When IrAsS3 (space group P63mc) is calculated with r2SCAN+rVV10, the formation energy is -0.22 eV/atom.
When WSe<sub>3</sub> (tungsten triselenide) (space group P3, No. 143) is calculated with r2SCAN+rVV10, the total magnetic moment per atom is 0.00 μB/atom.